DFT-r2SCAN gives Sc5Mg2Ir2Pd [P4/mbm] a ⟨q_Bader⟩(Sc) of 1.40 e, a ⟨q_Bader⟩(Mg) of 0.70 e, a ⟨q_Bader⟩(Ir) of -3.13 e and a ⟨q_Bader⟩(Pd) of -2.16 e.

DFT-r2SCAN gives Dy8CoGa3 [P63mc] a B/G of 1.87, a longitudinal wave velocity of 3.37 km s⁻¹, a shear wave velocity of 1.89 km s⁻¹, an average speed of sound of 2.10 km s⁻¹, a Θ_D of 215 K and an amorphous limit of the lattice thermal conductivity of 0.47 W/m·K.

r2SCAN+rVV10 gives Tb7FeI12 [R-3] a volume per atom of 36.4 Å³ per atom.

r2SCAN+rVV10 gives triclinic C8H18Cu3N12O6S2 [P-1, #2] a C–H nearest-neighbor distance of 1.09 angstrom, a first-neighbor distance r(N–N) of 1.14 angstrom, a C–O nearest-neighbor distance of 1.26 angstrom, an O–S nearest-neighbor distance of 1.53 angstrom and a Cu–O nearest-neighbor distance of 1.93 angstrom.

DFT-r2SCAN predicts that tetragonal ZrPd2Al5 [I4/mmm, #139] (remark: metallic, and in good metals electrons carry most of the heat) has a B/G of 1.55, a longitudinal wave velocity of 6.46 km s⁻¹, a shear wave velocity of 3.80 km s⁻¹, an average speed of sound of 4.21 km s⁻¹, a Θ_D of 500 K and an amorphous limit of the lattice thermal conductivity of 1.2 W/m·K.

DFT-r2SCAN gives tetragonal Zr12PdZn3 [P4/mmm, #123] an occupation n_4d per Zr atom of 3.2, a normalized first moment of the occupied Zr 4d projected density of states about E_F of -1.32 eV, an occupation n_4d per Pd atom of 9.2, a normalized first moment of the occupied Pd 4d projected density of states about E_F of -3.21 eV, an occupation n_3d per Zn atom of 9.9 and a normalized first moment of the occupied Zn 3d projected density of states about E_F of -6.71 eV.

DFT-r2SCAN gives tetragonal La3Ag2 [I4/mmm, #139] a calculated VBM–CBM gap of 0.00 eV.

DFT-HSE06 predicts that monoclinic Na2PaMoO6 [C2/m, #12] has a calculated minimum vertical gap between the valence and conduction bands of 1.76 eV.

DFT-r2SCAN predicts that tetragonal Pt9Ga2Sn [P4/mmm, #123] has a mean Bader basin volume V_Bader of Pt of 16.7 Å3, a mean Bader basin volume V_Bader of Ga of 10.3 Å3 and a mean Bader basin volume V_Bader of Sn of 13.3 Å3.

r2SCAN+rVV10 shifted to the HSE06 gap gives orthorhombic C4H7AsO2S2 [Fdd2, #43] a long-wavelength refractive index of 1.94, a high-frequency dielectric constant ε_∞ of 3.78, a refractive index n (λ = 589 nm) of 2.00, a birefringence Δn at long wavelengths of 0.101, a birefringence at 589 nm of 0.125 and a ν_d of 25.

DFT-r2SCAN predicts that monoclinic Ba2DyNpO6 [C2/m, #12] has an energy separation to the next valence band of the same spin of 0.55 eV.

r2SCAN+rVV10 predicts that hexagonal Rb4Au6S5 [P-62c, #190] has an occupation n_4p per Rb atom of 6.0, a barycentre of the filled part of the Rb 4p band referenced to the valence band edge E_v of -10.43 eV, an occupation n_5d per Au atom of 9.6, a barycentre of the filled part of the Au 5d band referenced to the valence band edge E_v of -2.96 eV, an occupation n_3p per S atom of 4.9 and a barycentre of the filled part of the S 3p band referenced to the valence band edge E_v of -2.55 eV.